DFT results

[BEEF-vdW on rev-vdW-DF2 geometries] bare (1̄11) surface of the monoclinic polymorph of HfO₂, ordered monolayer of the thiol C18H38S (R-SH → RS* + H*, R = octadecyl, H* on a surface anion) (remark: this kind of calculation missed its lab check; at one density or more, protons moved, so the layer isn't quite the equation's product): surface density that minimises the energy per molecule, of the two values 2.29 and 4.58 = 2.29 molecules/nm²
[BEEF-vdW on rev-vdW-DF2 geometries] bare monoclinic ZrO2(-111), ordered monolayer of the thiol C10H5F17S (R-SH → RS* + H*, R = 1H,1H,2H,2H-perfluorodecyl, H* on a surface anion) (remark: this kind of calculation missed its lab check; at one density or more, protons moved, so the layer isn't quite the equation's product): surface density that minimises the energy per molecule, of the two values 2.25 and 3.38 = 2.25 molecules/nm²
[rev-vdW-DF2] bare Cu(111), ordered monolayer of the sulfonic acid C10H5F17O3S (R-SO3H → RSO3* + ½ H2, R = 1H,1H,2H,2H-perfluorodecyl) (remark: this kind of calculation missed its lab check): packing density with the lowest energy per molecule among 2.6, 3.04 and 3.64 = 3.64 molecules/nm²
[r2SCAN+rVV10 on rev-vdW-DF2 geometries] clean tantalum (110) surface, ordered monolayer of the thiol C8H18S (R-SH → RS* + ½ H2, R = octyl) (remark: this kind of calculation missed its lab check): packing density with the lowest energy per molecule among 3.72, 4.35 and 5.21 = 3.72 molecules/nm²
[BEEF-vdW on rev-vdW-DF2 geometries] clean molybdenum (110) surface, ordered monolayer of the carboxylic acid C13H23F3O2 (R-COOH → RCOO* + ½ H2, R = 12,12,12-trifluorododecyl) (remark: this kind of calculation missed its lab check; at one density or more, a carboxylate has bent over, and binds through its carbon too): packing density with the lowest energy per molecule among 3.58, 4.09 and 4.77 = 3.58 molecules/nm²
[rev-vdW-DF2] bare α-Al2O3(0001), ordered monolayer of the alcohol C8H18O (R-OH → RO* + H*, R = octyl, H* on a surface anion) (remark: this kind of calculation missed its lab check; at one density or more, protons moved, so the layer isn't quite the equation's product; at one density or more, a surface atom has sunk, which raises the work function, and another form may be as low): packing density with the lowest energy per molecule among 2.56, 3.41 and 5.11 = 3.41 molecules/nm²
[r2SCAN+rVV10 on rev-vdW-DF2 geometries] clean ruthenium (0001) surface, ordered monolayer of the alkyne C8H6 (R-C≡CH → RCC* + ½ H2, R = phenyl) (remark: this kind of calculation missed its lab check): packing density with the lowest energy per molecule among 3.17, 3.97 and 4.54 = 3.17 molecules/nm²
[BEEF-vdW on rev-vdW-DF2 geometries] bare (001) surface of the monoclinic polymorph of WO₃, ordered monolayer of the amine C8H19N (R-NH2 → RNH2*, R = octyl) (remark: this kind of calculation missed its lab check): surface density that minimises the energy per molecule, of the two values 1.84 and 3.69 = 1.84 molecules/nm²